Calculated properties

r2SCAN predicts that a V_N center in c-boron nitride (in the q = -1 charge state) (remark: such values missed their lab check, which had only other elements) has an initial-state B 1s BE shift vs. the perfect crystal (avg. of 4 atoms, 1.5 Å from defect center) of -1.13 eV.